Computed values

Pd<sub>3</sub>IrY<sub>2</sub> in R-3m, #166 (at 8 GPa) was studied in HSE06 hybrid DFT, where its volume equals 17.5 A^3/atom.